Calculated properties

r2SCAN+rVV10 run on H-covered AlN(0001), reaction GaCH3(g) + H* → GaH(CH3)* (insertion in a surface bond) at a surface Al atom, H on three top atoms in four, 1.00 nm² cell (remark: the saddle may be that of another motion) finished: Ga-Al distance at the transition state (a bond that the reaction forms) = 2.66 Å, Ga-H distance at the transition state (a bond that the reaction forms) = 1.56 Å, Al-H distance at the transition state (a bond that the reaction breaks) = 3.12 Å, lower bound on the transition state's imaginary frequency = 124 cm-1